{"formula": "Rb2NbSeCl5", "sg": "I4mm", "case": "Mo substituting for Nb, 1 in 4", "xc": "HSE06 hybrid DFT", "theoretical largest E_g near the Fermi energy [eV]": 2.227, "theoretical HOMO-LUMO gap [eV]": 2.227, "total magnetic moment per cell [μ_B]": 1, "max. atomic spin moment m_s [μ_B]": 1.106}
{"formula": "LiNbO3-type MgTiO3 (11-20)", "sg": "#161", "case": "film 10.1 angstroms in thickness", "xc": "HSE06 hybrid DFT", "theoretical minimum direct band gap [eV]": 4.573, "experimental value": "bulk MgTiO3 (R-3): band gap = 3.7 eV (298 K)"}
{"formula": "Hf5RuZn4", "sg": "#123", "case": "substitutional yttrium on the hafnium site (YHf) (site 3 of 3), doped with 4% yttrium", "xc": "HSE06 hybrid DFT", "theoretical HOMO-LUMO gap [eV]": 0.000}
{"formula": "MoCu5", "sg": "R-3c", "case": "neutral Cu vacancy (next to 9 Cu and 3 Mo), 36-atom cell", "xc": "HSE06 hybrid DFT", "electronic DOS in a window of about ±0.4 eV centered on the Fermi energy [states/eV per atom]": 0.549}
{"formula": "AuAg3In", "sg": "#160", "case": "substitutional lead on the indium site (PbIn), 1 of 7 replaced", "xc": "r²SCAN+rVV10", "electronic DOS in a window of about ±0.4 eV centered on the Fermi energy [states/eV per atom]": 0.284}
{"formula": "Cs2US4", "sg": "I4/mmm", "xc": "r2SCAN meta-GGA", "theoretical largest E_g near the Fermi energy [eV]": 0.775, "theoretical HOMO-LUMO gap [eV]": 0.775}
{"formula": "MoRh2Al", "sg": "P4/mmm", "case": "(110) surface, 6.0 Å film", "xc": "vdW-DF-cx", "remark": "doubtful: it includes the strain energy of another functional's geometry", "specific surface energy [J/m^2]": 2.91}
{"formula": "SrPdSb", "sg": "P63/mmc", "case": "(11-20) surface, 4.5 Å film", "xc": "DFT (PBEsol)", "electron work function [eV]": 3.95}
{"formula": "Ru5Ni3", "sg": "#156", "xc": "r2SCAN meta-GGA", "elastic constant C33 [GPa]": 490.4, "elastic constant C44 [GPa]": 103.2, "ν_VRH": 0.304, "v_L (polycrystal) [km/s]": 6.339, "v_t (polycrystal) [km/s]": 3.365, "θ_D from the mean sound velocity [K]": 481.7}
{"formula": "Ir2Co", "case": "(110) film, about 9 Å thick ({100} on the underlying cubic axes), with Rh for the outermost Co", "xc": "r2SCAN meta-GGA", "magnetization M [μB per atom]": 0.40}
{"formula": "La4Pt6ZnHgSn8", "sg": "#121", "xc": "optPBE-vdW", "formation energy per atom [eV per atom]": -0.77}
{"formula": "V2Pd5", "sg": "C2/c", "xc": "MEAM (force field)", "average volume per atom [Å³ per atom]": 14.5}